A thin (001)-oriented layer of Ba4 In1 O1 (around 9 Å in thickness, indices relative to the ordered structure's axes) was studied in HSEsol, where its computed bandgap energy equals 0.0 eV. Within DFT (r2SCAN), an In3 Se1(11-20) slab [R-3m] (5.9-Å-thick slab) is found to have a computed bandgap energy of 0.0 eV.